DFT results

Compound	Case	Theory	Remark	Result
wurtzite AlN with Lu on 41.7% of the cation sites	stress-free, one quasi-random Al28Lu20N48 cell	DFT (PBEsol)	not checked against measurements	cell parameter a 3.372 Å; c-axis lattice parameter 5.124 Å
the aqueous cleavage of the Si-N bond of Si(NH2)3-NHSi(CH3)3 (a cluster model of SiCN) by HF	3 further explicit waters, etchant at 1 mol/L, associative path	r2SCAN-D4/SMD//B3LYP-D4	this method missed its lab check; the change with temperature is unreliable; probably overstates the barrier, as another protonated group would leave first; ωB97M-V's Si-N barriers are far below those from measured etch rates	log10 of the Eyring rate constant per bond (s⁻¹) at 80 °C and 1 M etchant 6.2
rhombohedral InGaZnO4 (R3m) with Hf substituting for 25% of the In (3.1×10²¹ dopants per cm³)	crystal with Ga and Zn in separate layers, periodic array of neutral dopants, at the undoped r2SCAN lattice, no spin-orbit coupling	LAK on r2SCAN geometries	not checked against measurements	Ω_cell × rms electron–dopant matrix element M_kk′ for k and k′ 1.12 Å⁻¹ apart at 2.69 eV from the band edge 20 eV Å³
Hf0.5Zr0.5O2:Gd (Pca2₁, 6.25% cation-site substitution, 1.56% of O sites vacant for charge balance)	(111) film at -3% biaxial strain, one quasi-random Hf15Zr15Gd2O63 cell, single domain, axis 1 the long one and 3 along the polarization as counted from fluorite	DFT (LDA)	not checked against measurements	d33,f along the film normal -5.39 pm/V
vacuum-separated Hf0.5Zr0.5O2 (101) slab containing 8 cation planes and constructed from the tetragonal structure (space group P42/nmc)	indexed on a 3.6 × 3.6 × 5.2 Å cell, Hf and Zr in alternate planes, with 4 H2O taken up on each face per 45 Å² cell	PBEsol on r2SCAN+rVV10 geometries	not checked against measurements	relative energy (references: bulk monoclinic P21/c and free H2O, 0 K) 46.7 meV per cation; polymorph energy of the bulk from which the slab was cut, measured from the monoclinic (P21/c) bulk 106.6 meV per cation
H/Ge(110) surface, H-covered everywhere but the reaction site	reaction SiH3Cl(g) → SiH3* + Cl* (dissociative adsorption) at two bonded surface atoms (bare Ge and bare Ge), 1.36 nm² cell	HSE06-D3(BJ)//r2SCAN+rVV10 with a CCSD(T) cluster correction	r2SCAN+rVV10 missed its lab check on barriers	barrier height referenced to the adsorbed state 0.59 eV; TS energy vs. separated reactants 0.17 eV; barrier for the reverse reaction 1.86 eV; overall energy barrier (largest rise from any state to a later one) 0.59 eV
stack of GeO2 on Ge(001) (model 2)	interface 1	DFT (r2SCAN)	one small model of the interface; the same calculation in HSE06 missed its lab check	valence band discontinuity, E_v(Ge) − E_v(amorphous GeO2) 2.55 eV; ΔE_C = E_C(a-GeO2) − E_C(Ge) 1.12 eV
clean (110) surface of tungsten	reaction HfCp(NMe2)3 → C11H22HfN3* + H* (by C-H scission; HfCp(NMe2)3 = (cyclopentadienyl)tris(dimethylamido)hafnium) at a full inhibitor layer of methanethiol (bound by MeSH → CH3S* + ½ H2; 8.1 per nm²), 1.48 nm² cell, gas at 10 Pa	transition-state theory on r2SCAN+rVV10	not checked against measurements; a product has no bond to the surface, and might desorb; with estimated vibrations	log10 k_r (reverse reaction, k_r in s⁻¹) at 250 °C -2.4